{"formula": "tetragonal Au2TlPO4", "sg": "I-42m", "xc": "HSE", "photon energy at which the absorption coefficient reaches 10 μm⁻¹ [eV]": 3.142, "power reflection coefficient at 589 nm [%]": 17.87, "index of refraction at 589 nm": 2.464, "extinction coefficient at 589 nm": 0.037, "index of refraction at 193 nm": 2.249, "extinction coefficient at 193 nm": 0.626}
{"formula": "Y2ZnSnO6", "sg": "C2/m", "xc": "HSE", "photon energy at which the absorption coefficient reaches 10 μm⁻¹ [eV]": 5.942, "power reflection coefficient at 589 nm [%]": 10.68, "index of refraction at 589 nm": 1.971, "extinction coefficient at 589 nm": 0.000, "index of refraction at 193 nm": 2.528, "extinction coefficient at 193 nm": 0.266}
{"formula": "PbSe2", "sg": "Pbcn", "xc": "r²SCAN", "photon energy at which the absorption coefficient reaches 10 μm⁻¹ [eV]": 1.271, "power reflection coefficient at 589 nm [%]": 35.89, "index of refraction at 589 nm": 3.620, "index of refraction at 193 nm": 0.982, "extinction coefficient at 193 nm": 1.834}
{"formula": "CdZnSi2O6", "sg": "P3m1", "xc": "OFR2", "photon energy at which the absorption coefficient reaches 10 μm⁻¹ [eV]": 2.869, "power reflection coefficient at 589 nm [%]": 15.28, "index of refraction at 589 nm": 2.273, "extinction coefficient at 589 nm": 0.138, "index of refraction at 193 nm": 2.176, "extinction coefficient at 193 nm": 0.523}
{"formula": "tetragonal Ti2ZrSnO8", "sg": "P422", "xc": "mTASK", "photon energy at which the absorption coefficient reaches 10 μm⁻¹ [eV]": 4.537, "power reflection coefficient at 589 nm [%]": 15.34, "index of refraction at 589 nm": 2.287, "extinction coefficient at 589 nm": 0.000, "index of refraction at 193 nm": 2.727, "extinction coefficient at 193 nm": 1.074}
{"formula": "tetragonal Al7N2P5", "sg": "I-4m2", "case": "on the lattice of Ga7N2P5", "xc": "GGA-PBEsol", "photon energy at which the absorption coefficient reaches 10 μm⁻¹ [eV]": 2.567, "power reflection coefficient at 589 nm [%]": 29.75, "index of refraction at 589 nm": 3.384, "index of refraction at 193 nm": 1.660, "extinction coefficient at 193 nm": 2.649}
{"formula": "MgCd2SnO4", "sg": "Imm2", "xc": "r2SCAN+rVV10", "photon energy at which the absorption coefficient reaches 10 μm⁻¹ [eV]": 1.676, "power reflection coefficient at 589 nm [%]": 26.66, "index of refraction at 589 nm": 2.179, "extinction coefficient at 589 nm": 1.334, "index of refraction at 193 nm": 1.589, "extinction coefficient at 193 nm": 1.078}
{"formula": "tetragonal Al2In4Sb3As3", "sg": "P-4m2", "case": "+1.2% biaxial strain in the (001) plane", "xc": "TASK", "photon energy at which the absorption coefficient reaches 10 μm⁻¹ [eV]": 2.169, "power reflection coefficient at 589 nm [%]": 31.38, "index of refraction at 589 nm": 3.495, "index of refraction at 193 nm": 1.370, "extinction coefficient at 193 nm": 2.451}
{"formula": "tetragonal Ti3Bi4O12", "xc": "r²SCAN", "photon energy at which the absorption coefficient reaches 10 μm⁻¹ [eV]": 3.529, "power reflection coefficient at 589 nm [%]": 22.50, "index of refraction at 589 nm": 2.805, "extinction coefficient at 589 nm": 0.000, "index of refraction at 193 nm": 2.592, "extinction coefficient at 193 nm": 2.091, "observed": "Ti3Bi4O12 (phase not stated): refractive index = 2.6725 (at 589 nm)"}
{"formula": "tetragonal GaNaTe2", "sg": "P-4m2", "case": "-0.5% biaxial strain in the (001) plane", "xc": "r²SCAN", "photon energy at which the absorption coefficient reaches 10 μm⁻¹ [eV]": 2.624, "power reflection coefficient at 589 nm [%]": 22.37, "index of refraction at 589 nm": 2.790, "extinction coefficient at 589 nm": 0.115, "index of refraction at 193 nm": 1.756, "extinction coefficient at 193 nm": 2.141}
{"formula": "monoclinic Zr2TiS5Se", "sg": "Cm", "case": "-1.5% biaxial strain in the (001) plane", "xc": "r2SCAN+D3(BJ)", "photon energy at which the absorption coefficient reaches 10 μm⁻¹ [eV]": 1.458, "power reflection coefficient at 589 nm [%]": 39.92, "index of refraction at 589 nm": 3.625, "extinction coefficient at 589 nm": 1.657, "index of refraction at 193 nm": 1.990, "extinction coefficient at 193 nm": 1.908}
{"formula": "rhombohedral BiCd2SbO6", "sg": "R-3", "xc": "evGW@r2SCAN", "photon energy at which the absorption coefficient reaches 10 μm⁻¹ [eV]": 4.272, "power reflection coefficient at 589 nm [%]": 13.26, "index of refraction at 589 nm": 2.146, "extinction coefficient at 589 nm": 0.000, "index of refraction at 193 nm": 2.151, "extinction coefficient at 193 nm": 0.927}
{"formula": "trigonal ZnO", "sg": "P3m1", "case": "+2.4% uniaxial strain along [11-20], other dimensions held", "xc": "GGA-PBEsol", "photon energy at which the absorption coefficient reaches 10 μm⁻¹ [eV]": 2.470, "power reflection coefficient at 589 nm [%]": 14.08, "index of refraction at 589 nm": 2.095, "extinction coefficient at 589 nm": 0.418, "index of refraction at 193 nm": 2.031, "extinction coefficient at 193 nm": 0.638, "observed": "unstrained ZnO (zincite, P63mc): refractive index = 2.013 (at 589 nm)"}
{"formula": "cubic FeMg2H6", "sg": "Fm-3m", "xc": "DFT-LDA", "photon energy at which the absorption coefficient reaches 10 μm⁻¹ [eV]": 3.141, "power reflection coefficient at 589 nm [%]": 21.57, "index of refraction at 589 nm": 2.735, "extinction coefficient at 589 nm": 0.002, "index of refraction at 193 nm": 2.751, "extinction coefficient at 193 nm": 1.378}
{"formula": "double perovskite YBa2SbO6", "xc": "DD-RSH-CAM", "photon energy at which the absorption coefficient reaches 10 μm⁻¹ [eV]": 7.999, "power reflection coefficient at 589 nm [%]": 8.902, "index of refraction at 589 nm": 1.851, "extinction coefficient at 589 nm": 0.000, "index of refraction at 193 nm": 2.111, "extinction coefficient at 193 nm": 0.000}
{"formula": "trigonal Cu2Mg2Ca3P4", "sg": "P-3m1", "xc": "r²SCAN", "photon energy at which the absorption coefficient reaches 10 μm⁻¹ [eV]": 2.202, "power reflection coefficient at 589 nm [%]": 36.72, "index of refraction at 589 nm": 4.053, "extinction coefficient at 589 nm": 0.291, "index of refraction at 193 nm": 1.678, "extinction coefficient at 193 nm": 2.052}
{"formula": "monoclinic GaSbO4", "sg": "P2/c", "xc": "r²SCAN", "photon energy at which the absorption coefficient reaches 10 μm⁻¹ [eV]": 4.348, "power reflection coefficient at 589 nm [%]": 12.55, "index of refraction at 589 nm": 2.097, "extinction coefficient at 589 nm": 0.002, "index of refraction at 193 nm": 2.121, "extinction coefficient at 193 nm": 0.474}
{"formula": "CdI2-type SnSe2", "xc": "r²SCAN", "photon energy at which the absorption coefficient reaches 10 μm⁻¹ [eV]": 1.769, "power reflection coefficient at 589 nm [%]": 35.10, "index of refraction at 589 nm": 3.735, "extinction coefficient at 589 nm": 0.775, "index of refraction at 193 nm": 1.420, "extinction coefficient at 193 nm": 2.704, "observed": "refractive index = 3.26 (in the basal plane)"}
{"formula": "orthorhombic AuSbS2", "sg": "Pnma", "case": "at 3 GPa", "xc": "GW (G0W0@PBEsol)", "photon energy at which the absorption coefficient reaches 10 μm⁻¹ [eV]": 1.851, "power reflection coefficient at 589 nm [%]": 45.90, "index of refraction at 589 nm": 4.894, "extinction coefficient at 589 nm": 1.203, "index of refraction at 193 nm": 1.831, "extinction coefficient at 193 nm": 1.993}
{"formula": "tetragonal ordered GeS0.4Se0.2Te0.4", "sg": "I4mm", "xc": "LAK", "remark": "doubtful", "photon energy at which the absorption coefficient reaches 10 μm⁻¹ [eV]": 0.947}
{"formula": "orthorhombic ordered SnS0.5Te0.5", "sg": "Amm2", "xc": "B3PW91", "photon energy at which the absorption coefficient reaches 10 μm⁻¹ [eV]": 1.406, "power reflection coefficient at 589 nm [%]": 58.18, "index of refraction at 589 nm": 5.656, "extinction coefficient at 589 nm": 3.129, "index of refraction at 193 nm": 1.103, "extinction coefficient at 193 nm": 2.236}
{"formula": "monoclinic ordered SnSe0.5Te0.5", "sg": "Cm", "xc": "rev-vdW-DF2", "photon energy at which the absorption coefficient reaches 10 μm⁻¹ [eV]": 0.969, "power reflection coefficient at 589 nm [%]": 59.15, "index of refraction at 589 nm": 4.449, "extinction coefficient at 589 nm": 3.725, "index of refraction at 193 nm": 0.955, "extinction coefficient at 193 nm": 1.791}
{"formula": "tetragonal TiCaO3", "sg": "P4/mbm", "xc": "N12-SX", "photon energy at which the absorption coefficient reaches 10 μm⁻¹ [eV]": 4.175, "power reflection coefficient at 589 nm [%]": 15.46, "index of refraction at 589 nm": 2.296, "extinction coefficient at 589 nm": 0.000, "index of refraction at 193 nm": 1.752, "extinction coefficient at 193 nm": 1.541, "observed": "TiCaO3 (perovskite, Pnma): refractive index = 2.34 (natural mineral)"}
{"formula": "InSeCl", "sg": "Pmmn", "case": "on the lattice of ScSeCl", "xc": "rev-vdW-DF2", "photon energy at which the absorption coefficient reaches 10 μm⁻¹ [eV]": 2.418, "power reflection coefficient at 589 nm [%]": 28.09, "index of refraction at 589 nm": 3.241, "extinction coefficient at 589 nm": 0.204, "index of refraction at 193 nm": 1.934, "extinction coefficient at 193 nm": 1.921}